Simulation summary

r2SCAN+rVV10 run on magnesium chromium oxide MgCrO4 (Cmcm), partner: Au(111), face: (0 1 0) finished: work of adhesion to Au(111) (r2SCAN+rVV10) = 0.44 J m⁻², ratio of work of adhesion to work of cohesion for the interface with Au(111) (DFT, r2SCAN+rVV10) = 0.18, interface energy with Au(111) (r2SCAN+rVV10) = 1.59 J m⁻²